Calculated properties

Calculations on a N substitutional on O adjacent to a Zn monovacancy in wurtzite ZnO (P63mc) (charge +1, spin 1, about C1 symmetry, nucleus: Zn with 3 O at 1.92 to 1.94 Å and 1 N at 2.16 Å, 2.16 Å from the atom with the most spin) with r2SCAN on HSE06 geometries yield an eQV_zz/h (⁶⁷Zn) of 30.9 MHz and a Voronoi spin population of the atom of 0.057 electrons.